PET-OMat-S (machine-learned potential) predicts that Fe2Co3Pd3 [P4mm] has a G_VRH of 71.27 GPa, an isotropic Young's modulus in the Voigt–Reuss–Hill (VRH) scheme of 181.5 GPa, an elastic stiffness c11 of 186.5 GPa, an elastic stiffness c12 of 99.37 GPa, an elastic stiffness c13 of 109.3 GPa and an elastic stiffness c33 of 192.8 GPa.
MACE-MPA-0 (machine-learned potential) gives LaB6 [Pm-3m] a G_VRH of 104.3 GPa, an isotropic Young's modulus in the Voigt–Reuss–Hill (VRH) scheme of 267.0 GPa, an elastic stiffness c11 of 417.9 GPa, an elastic stiffness c12 of 94.18 GPa and an elastic stiffness c44 of 77.16 GPa. Experiment gives it a Young's modulus of 400 GPa, a C11 of 453 GPa, a C12 of 18.2 GPa (single crystal, 300 K, sound velocity) and a C44 of 84 GPa (single crystal, 200 K, ultrasonic).
GFN1-xTB (tight binding) predicts that PbSn3Ge4 (lead tin germanide) [Amm2, no. 38] has a G_VRH of 18.78 GPa and an isotropic Young's modulus in the Voigt–Reuss–Hill (VRH) scheme of 51.27 GPa.
MACE-MPA-0 (machine-learned potential) gives the Ru-Mn-Sn compound Ru2MnSn [Fm-3m, no. 225] (remark: not the ground state) a G_VRH of 95.68 GPa, an isotropic Young's modulus in the Voigt–Reuss–Hill (VRH) scheme of 248.5 GPa, an elastic stiffness c11 of 304.7 GPa, an elastic stiffness c12 of 156.1 GPa, an elastic stiffness c44 of 113.3 GPa and a polycrystalline Poisson's ratio ν (Hill average) of 0.299.
SevenNet-l3i5 (machine-learned potential) gives Sr2ZrSnO6 [Pmm2] a G_VRH of 63.61 GPa, an isotropic Young's modulus in the Voigt–Reuss–Hill (VRH) scheme of 164.8 GPa, a polycrystalline Poisson's ratio ν (Hill average) of 0.295, a longitudinal sound speed in the polycrystalline material of 6.279 km s⁻¹, a transverse acoustic velocity v_T in polycrystalline form of 3.384 km s⁻¹ and a Debye temperature from elastic constants of 462.5 K.
PBEsol gives ordered In0.75Ga0.25P0.75Sb0.25 [Pm, no. 6] a G_VRH of 30.10 GPa, an isotropic Young's modulus in the Voigt–Reuss–Hill (VRH) scheme of 77.48 GPa, a polycrystalline Poisson's ratio ν (Hill average) of 0.287, an empirical Vickers hardness estimate of 4.545 GPa, a longitudinal sound speed in the polycrystalline material of 4.494 km s⁻¹ and a transverse acoustic velocity v_T in polycrystalline form of 2.456 km s⁻¹.
SevenNet-0+D3(BJ) (machine-learned potential) predicts that Al1 As6 In6 P1 [Cm, no. 8] has a G_VRH of 19.05 GPa, an isotropic Young's modulus in the Voigt–Reuss–Hill (VRH) scheme of 51.06 GPa, a polycrystalline Poisson's ratio ν (Hill average) of 0.340, an empirical Vickers hardness estimate of 2.877 GPa, a longitudinal sound speed in the polycrystalline material of 3.868 km s⁻¹ and a transverse acoustic velocity v_T in polycrystalline form of 1.904 km s⁻¹.
RPBE+D3 predicts that AlSb (aluminum antimonide) has a G_VRH of 29.86 GPa, an isotropic Young's modulus in the Voigt–Reuss–Hill (VRH) scheme of 75.39 GPa, an elastic stiffness c11 of 79.97 GPa, an elastic stiffness c12 of 39.34 GPa and an elastic stiffness c44 of 38.66 GPa. In the lab, it shows a shear modulus of 32.5 GPa (isotropic average), a Young's modulus of 83 GPa (polycrystal, 298 K), a C11 of 87.65 GPa, a C12 of 43.41 GPa (zinc blende, 300 K) and a C44 of 41.6 GPa (300 K).
MACE-MPA-0 (machine-learned potential) predicts that CsCl-type TiZn (starting from the CsCl-type structure) has a G_VRH of 53.95 GPa, an isotropic Young's modulus in the Voigt–Reuss–Hill (VRH) scheme of 138.6 GPa, an elastic stiffness c11 of 131.6 GPa, an elastic stiffness c12 of 95.06 GPa, an elastic stiffness c44 of 107.1 GPa and a polycrystalline Poisson's ratio ν (Hill average) of 0.285.
MACE-MPA-0 (machine-learned potential) predicts that CoIr2Si6 (cobalt iridium silicide) [P-3m1, no. 164] has a G_VRH of 31.93 GPa, an isotropic Young's modulus in the Voigt–Reuss–Hill (VRH) scheme of 90.31 GPa, an elastic stiffness c11 of 212.7 GPa, an elastic stiffness c12 of 146.6 GPa, an elastic stiffness c13 of 154.9 GPa and an elastic stiffness c33 of 253.1 GPa.
PET-OMat-S (machine-learned potential) gives RuNiAl2 [P4/mmm] a G_VRH of 96.77 GPa, an isotropic Young's modulus in the Voigt–Reuss–Hill (VRH) scheme of 244.1 GPa, an elastic stiffness c11 of 265.9 GPa, an elastic stiffness c12 of 124.7 GPa, an elastic stiffness c13 of 114.2 GPa and an elastic stiffness c33 of 297.0 GPa.
r2SCAN predicts that ordered In0.5Sc0.5N [Cm, no. 8] has a G_VRH of 48.39 GPa, an isotropic Young's modulus in the Voigt–Reuss–Hill (VRH) scheme of 130.3 GPa, a polycrystalline Poisson's ratio ν (Hill average) of 0.347, a longitudinal sound speed in the polycrystalline material of 6.286 km s⁻¹ and a transverse acoustic velocity v_T in polycrystalline form of 3.043 km s⁻¹.
PET-OMat-S (machine-learned potential) gives Ge3 Ni3 Pt1 Si1 [Pm, no. 6] a G_VRH of 51.61 GPa and an isotropic Young's modulus in the Voigt–Reuss–Hill (VRH) scheme of 137.9 GPa.
PBE gives rock-salt InN a G_VRH of 94.57 GPa, an isotropic Young's modulus in the Voigt–Reuss–Hill (VRH) scheme of 236.5 GPa, an elastic stiffness c11 of 249.8 GPa, an elastic stiffness c12 of 112.0 GPa, an elastic stiffness c44 of 116.9 GPa and a polycrystalline Poisson's ratio ν (Hill average) of 0.250.
PBE predicts that ordered In0.5Al0.5As0.5Sb0.5 [Pmm2, no. 25] (using the InAlPSb cell parameters) has a G_VRH of 27.32 GPa and an isotropic Young's modulus in the Voigt–Reuss–Hill (VRH) scheme of 71.69 GPa.
PET-OMAD-S (machine-learned potential) gives InGaAlP3 (indium gallium aluminum phosphide) [P3m1, no. 156] a G_VRH of 37.05 GPa, an isotropic Young's modulus in the Voigt–Reuss–Hill (VRH) scheme of 95.41 GPa, an elastic stiffness c11 of 126.5 GPa, an elastic stiffness c12 of 55.02 GPa, an elastic stiffness c13 of 39.29 GPa and an elastic stiffness c33 of 153.9 GPa.